DFT results

When Ru2GeSb in Pmc2_1 is calculated with DFT-r2SCAN, the plasma frequency is 2.31 eV, the rms Fermi velocity is 3.47 ×10⁵ m/s, the resistivity times mean free path is 32.2 ×10⁻¹⁶ Ω m², the lowest plasma frequency is 1.42 eV, the highest plasma frequency is 3.33 eV and the resistivity times mean free path along best axis is 15.8 ×10⁻¹⁶ Ω m².